Calculated properties

| crystal | symmetry | system | theory | remark | result |
|---|---|---|---|---|---|
| amorphous Ga-Zn oxide (Ga:Zn = 1:5) | - | O atom (bonded to 4 Zn; 3.16 Å from the defect) at an O vacancy holding one H (charge +1; as H on metal; the missing O was bonded to 5 Zn; nearest metals Zn at 2.1 Å, Zn at 2.1 Å, Zn at 2.4 Å, Zn at 2.4 Å and Zn at 2.8 Å) | HSE06 on r2SCAN geometries | such values missed their lab check; a learned potential made the glass | oxygen-17 quadrupolar coupling C_Q -1.59 MHz |
| ditungsten carbide (W₂C) | P-31m, no. 162 | Cr impurity, chemical potentials bounded by the elemental phases or spontaneous vacancy formation, competing compounds not considered | PBEsol on r2SCAN geometries | not checked against measurements | W-rich equilibrium activation enthalpy of interstitial diffusion, with its most stable site as the zero of energy 5.16 eV; C-rich equilibrium activation enthalpy of interstitial diffusion, with its most stable site as the zero of energy 5.26 eV |
| SnF4(001) | - | ligand transfer F* + TiCl4 → Cl* + TiFCl3, which hands Cl to a top Sn atom (originally bonded to 6 F; already with 1 Cl in place of as many F), 1.65 nm² cell | HSE06-D3(BJ)//r2SCAN+rVV10 | not checked against measurements; the product has a lower form | overall reaction energy, separated reactants to separated products 1.47 eV; E_des(product) 1.18 eV |
| a shorted capacitor of polar (Pca21) Hf0.5Zr0.5O2 (111) between Ru(0001) electrodes | - | 6 cation planes thick, ordered alloy, hcp Ru strained to fit the film, abrupt single-domain model, polarization counted from cubic fluorite, with Zn in place of all the outermost cations and 1 O removed for each outermost cation at its top interface, polarized toward the top interface, at the interface that the polarization points toward | r2SCAN+rVV10 | not checked against measurements; the film reconstructed here | density of atomic contacts across the interface between film-side O and electrode-side Ru 6.6 per nm²; closest O(film)···Ru(electrode) contact 2.04 angstrom; average O–Ru contact length (O in the film, Ru in the electrode) 2.05 angstrom; density of atomic contacts across the interface between film-side Zn and electrode-side Ru 26.5 per nm²; closest Zn(film)···Ru(electrode) contact 2.49 angstrom; average Zn–Ru contact length (Zn in the film, Ru in the electrode) 2.76 angstrom |
| clean InP (110) facet | - | reaction Te (adatom) + P (top layer) → Te (top layer) + P (adatom) (incorporation of an adatom), 1.47 nm² surface cell | ωB97M-V//r2SCAN+rVV10 | not checked against measurements | incorporation energy, with negative values meaning that incorporation is favored 0.26 eV |
| clean α-Al₂O₃(0001) slab | - | surface Al atom (bonded to 3 O, and to F of the adsorbate; 0.2 Å above the adsorbate-free surface's top heavy atom) beside intact adsorbed CH3F, 0.73 nm⁻² coverage | r2SCAN ΔSCF on r2SCAN+rVV10 geometries | its lab check passed, but had no case like this | EB(Al 2p3/2) − EB(substrate Al 2p3/2) 0.22 eV; initial-state part of BE(Al 2p3/2) − BE(substrate Al 2p3/2) -0.30 eV; core-hole screening contribution to the Al 2p3/2 BE shift relative to the substrate signal 0.52 eV |
| germanium (111) surface, fully chlorine-terminated with one Cl per top Ge atom, after adsorbing 9.6 Cl per nm² | - | reaction Cl(g) → Cl(surface), 1.25 nm² surface cell | HSE06//r2SCAN+rVV10 | r2SCAN+rVV10 missed its lab check on metals; a rebuilt layer, which a real surface needn't reach | mean reaction energy between zero coverage and this coverage -2.34 eV |
| amorphous Ga2O3 | - | O atom (bonded to 3 Ga at 1.84 to 2.00 Å) (the lower in coupling of 2 such), defect-free, quenched sample 8 | r2SCAN with semicore states | such values missed their lab check; a learned potential made the glass; the sign means little, as η is near 1 | oxygen-17 quadrupolar coupling C_Q 5.28 MHz |
| InAl7N8 | Cm | B on N's site, an ordered alloy, on the 2a site with 4 Al neighbours at a mean 1.94 Å | DD-RSH-CAM | - | most positive thermodynamically stable charge state 6 e |
| an adatom of In on free-standing monolayer GaS | - | - | r2SCAN+rVV10 | not checked against measurements | binding energy of the free neutral atom to the sheet (positive if bound) 0.82 eV |
| a-In-Zn-O (cation ratio In:Zn = 1:2) | - | O atom (bonded to 2 In and 2 Zn at 1.89 to 2.13 Å), no defects, quench #7 | r2SCAN with semicore states | such values missed their lab check; a learned potential made the glass | oxygen-17 quadrupolar coupling C_Q 2.37 MHz |
| gaseous C2HF | - | name: fluoroacetylene | binary-encounter-Bethe (BEB) theory on G0W0 levels//ωB97X-D3(BJ) | not checked against measurements | σ_ion (total, electron impact, 100 eV) 5.03 Å²; σ_ion (total, electron impact, 200 eV) 4.24 Å²; σ_ion (total, electron impact, 500 eV) 2.62 Å²; σ_ion (total, electron impact, 1000 eV) 1.63 Å² |
| amorphous InGaZnO_x (In/Ga/Zn molar ratio 1/2/1) | - | Ga atom (neighbours O at 1.80, 1.88, 1.89 and 1.92 Å; nearest metal Ga at 3.04 Å), no defects, quench #5 | LAK ΔSCF on r2SCAN geometries | not checked against measurements; a learned potential made the glass | Ga 2p binding energy relative to the average for gallium in the defect-free film 0.54 eV |
| amorphous In-Ga-Zn oxide (In:Ga:Zn = 1:1:4) | - | Ga atom (bonded to 4 O; 2.35 Å from the defect) at interstitial H (charge -1; as a hydroxyl; nearest metals Ga at 2.4 Å, Ga at 2.6 Å, Ga at 2.6 Å, Zn at 2.7 Å and Zn at 2.8 Å) | r2SCAN meta-GGA | not checked against measurements; a learned potential made the glass; it may ionize in a larger cell; metals trap two of the electrons, and in HSE06 such forms are almost never as stable as charge +1; includes a lasting rearrangement of the glass; without the cell's charged background, about 0.2 eV higher per unit of positive charge; with the core hole its sign may differ | initial-state ΔBE(Ga 1s) vs. the Ga mean in the defect-free film 0.32 eV; defect-induced initial-state shift in the Ga 1s binding energy of the same atom 0.14 eV |
| HfC | Fm-3m | Sb migration by the vacancy mechanism, on Hf's site, paired with a vacancy of Hf | r2SCAN meta-GGA | - | q_Bader(Sb) at the transition state 1.20 e; local magnetic moment on Sb in the transition state 0 μ_B; relaxation volume at the saddle point 6.1 Å³; closest Sb-C contact in the saddle-point configuration 2.15 angstrom; closest Sb-Hf contact in the saddle-point configuration 2.76 angstrom |
| aluminum nitride (AlN) | - | Tc atom occupying an Al lattice site, charge -1, spin 5/2, about C3v symmetry, nucleus: Tc with 4 N at 2.14 to 2.15 Å, part of the defect and with the most spin | HSE06 hybrid DFT | transition-metal guests' couplings missed their lab check; the orbital term is left out, and may be large | ⁹⁹Tc hyperfine A-tensor eigenvalue with the smallest absolute value -250 MHz; ⁹⁹Tc principal hyperfine coupling constant of intermediate magnitude -251 MHz; ⁹⁹Tc hyperfine A-tensor eigenvalue with the largest absolute value -251 MHz; core-polarization contribution to the ⁹⁹Tc isotropic hyperfine coupling -62.6 MHz |
| wz-ZnO with a cation-site Be concentration of 8.33% | - | (0001) film, εxx = εyy = +3%, single SQS cell (Zn₄₄Be₄O₄₈) | r2SCAN meta-GGA | not checked against measurements | piezoelectrically stiffened longitudinal sound velocity along the c axis 6.14 km s⁻¹ |
| Q³ α-cristobalite SiO₂(101) surface (4.9 SiOH nm⁻²) | - | band of the symmetric N-H stretch of NH2 bonded to Hf (one mode per cell) at the reacting site after the step O-HfBr3* + NH3 → O-HfBr2(NH2)* + HBr (earlier: HfBr4 binds at O-H and loses Br as HBr), cell area 1.6 nm² | HSE06-D3(BJ) | such values missed their lab check in r2SCAN+rVV10; the product may have lower forms | harmonic frequency 3527 cm⁻¹ |
| clean NiSi(010) slab (Miller indices referred to the Pnma cell with b shortest) | - | N atom (bonded to 2 C and Ta; N-C 1.45 to 1.46 Å, N-Ta 2.05 Å) of intact adsorbed Ta(NMe2)5, 0.44 nm⁻² coverage | PBEsol ΔSCF on r2SCAN+rVV10 geometries | not checked against measurements; the thin slab distorts; the surface is metastable, as it has a lower form; at best metastable, as a reacted form is lower; a charge-transfer final state, so the main line may lie higher | core-level N 1s binding-energy shift (relative to N bonded to 2 C and Ta in gaseous Ta(NMe2)5, a mean over 5 such atoms, after adding the adsorbate-free surface's work function) 0.63 eV |
| bilayer of BiTeCl (Te-Bi-Cl from the bottom) in AbC BcA stacking | - | atomic planes listed from the bottom, A/B/C for anions and a/b/c for cations | r2SCAN+rVV10 | - | van der Waals gap (distance between facing atomic planes) 3.082 angstrom; rigid-layer shear mode frequency 12.8 cm⁻¹; layer-breathing mode (LBM) frequency for rigid layers 23.1 cm⁻¹ |
| a-In-Zn-O (cation ratio In:Zn = 1:1) | - | O atom (bonded to 1 In and 3 Zn; 3.04 Å from the defect) at interstitial H (charge -1; as a hydroxyl; nearest metals In at 2.2 Å, Zn at 2.3 Å, Zn at 2.3 Å, Zn at 2.5 Å and Zn at 2.8 Å) | LAK on r2SCAN geometries | such values missed their lab check; a learned potential made the glass; it may ionize in a larger cell; metals trap two of the electrons, and in HSE06 such forms are almost never as stable as charge +1 | oxygen-17 quadrupolar coupling C_Q 1.79 MHz |
| silicon (Si) | - | vacancy–Sb defect pair (V_Si–Sb_Si), lowest-energy configuration for each charge state | DD-r2SCAN | the spin is unsure | lowest eigenvalue of the elastic dipole tensor in charge state 0 (positive for lattice expansion) -16.3 eV; second-largest principal component of the elastic dipole tensor for charge state 0 (positive if the defect expands the lattice) -0.3 eV; maximum eigenvalue of the elastic dipole tensor Pij for q = 0 (positive = expansive) 3.8 eV |
| Rh(C₂H₄)₂(acac)* on Rh(111) with 10.2 pre-adsorbed Si* per nm² | - | 1.57 nm² cell, acac: acetylacetonate | rev-vdW-DF2 | the surface itself rearranges; a bond is so stretched that an adsorbate may be little more than its pieces; an adsorbed state may be short-lived | closest Rh(ads)–Si(surf) contact 2.32 angstrom; closest C(ads)–Si(surf) contact 2.01 angstrom; closest O(ads)–Si(surf) contact 1.72 angstrom; maximum Rh–C bond distance in the adsorbate 2.29 angstrom; longest C-C bond length in the adsorbate 1.52 angstrom; maximum C–O bond distance in the adsorbate 1.46 angstrom |
| reactant complex of the gas-phase oxidative addition Ru(CH3)Cp(CO) + HBr → RuH(CH3)CpBr(CO) | - | singlet spin state | PBE0-D3(BJ)//ωB97X-D3(BJ) | not checked against measurements | relative enthalpy at 298 K (vs. separated reactants) -59.7 kJ/mol |